Crystal & Space group & System & Theory & Remark & Result \\
\hline
monoclinic HfO$_{2}$ & - & $\mathrm{C_{O}}$–$\mathrm{Sc_{Hf}}$, charge 0, spin 1/2, on the O site with 3 Hf at a mean 2.08 Å, about C1 symmetry, nucleus: Hf with 7 O at 2.03 to 2.23 Å, 3.13 Å from the atom with the most spin & HSE06 hybrid DFT & - & net unpaired spin inside the atomic Voronoi polyhedron 0.011 electrons; site-projected net spin of s character (PAW sphere) 0.001 electrons; PAW-sphere p spin population of the atom 0.001 electrons; d-projected spin magnetization within the atom's PAW sphere 0.009 electrons \\
gallium zinc oxide (amorphous, 1 Ga per 2 Zn) & - & O atom (bonded to 2 Ga and 2 Zn; to 1 Ga and 2 Zn without the defect; 2.64 Å from the defect) at an O vacancy with one H 2.8 Å away (charge -1; as H on metal; the missing O was bonded to 3 Ga; the metals nearest to the vacant site are Ga at 1.5 Å, Ga at 1.6 Å, Ga at 2.5 Å, Zn at 3.3 Å and Zn at 3.7 Å) & LAK on r2SCAN geometries & such values missed their lab check; a learned potential made the glass; metals trap two of the electrons, and in HSE06 such forms are almost never as stable as charge +1 & ¹⁷O NMR quadrupolar coupling parameter C_Q 3.03 MHz \\
BaF2(111) & - & reaction Ba(Me2amd)* + F* → Ba vacancy + BaF(Me2amd)(g) (Me2amd = N,N'-dimethylacetamidinate) at a top Ba atom (originally bonded to 7 F), 1.48 nm² cell & r2SCAN+rVV10 & not checked against measurements & energy required for desorption of the etch product 5.32 eV \\
amorphous In-Ga-Zn oxide (In:Ga:Zn = 3:2:1) & - & In atom (bonded to 6 O at 2.13 to 2.28 Å), defect-free, quenched sample 3 & r2SCAN meta-GGA & such values missed their lab check, which had only other elements; a learned potential made the glass & ¹¹⁵In NMR quadrupolar coupling parameter C_Q -106 MHz; electric field gradient asymmetry parameter 0.81 \\
zinc interfacial diffusion at the coincidence-lattice interface of Cu(111) against Al-terminated Al$_{2}$O$_{3}$(0001) in its α phase & - & matched at 13:4 surface cells, rotated by 13.9°, Al2O3 strained by -4.2% and -4.2% & DFT (PBEsol) & the same calculation in r2SCAN missed its lab check; an idealized interface; metastable, as the host can rebuild around the defect; the cell's two interfaces act on each other across the thin layer & [-101] diffusion activation energy, migration plus any defect formation 1.61 eV; [1-21] diffusion activation energy, migration plus any defect formation 1.61 eV; change in diffusion activation energy from bulk to boundary (direction of lowest activation energy) -0.40 eV; lowest grain-boundary diffusion activation energy relative to bulk, including the segregation energy -0.91 eV \\
NbSi$_{2}$ & P6$_{2}$22 & vanadium substitutional on Nb, rich limits set by the pure elements or spontaneous vacancies, ignoring other compounds & r2SCAN meta-GGA & not checked against measurements & solution energy of V under Nb-rich conditions, relative to bulk V 0.51 eV; solution energy of V under Si-rich conditions, relative to bulk V -1.09 eV \\
ScAl & Pm-3m & suspended 0.76 nm diameter [100]-oriented nanowire, 8 atoms per repeat, as Al4Sc4 & RPBE on rescaled r2SCAN geometries & not checked against measurements & energy per atom relative to the bulk crystal at 0 K 0.875 eV per atom; surface excess energy based on nominal area at 0 K 1.36 J m-2 \\
CF$_{3}$CO* → CCF$_{3}$* + O* on Ir(100) & - & - & r2SCAN+rVV10//rev-vdW-DF2 & not checked against measurements & reaction energy E$_{rxn}$, non-interacting separate adsorbates -0.30 eV \\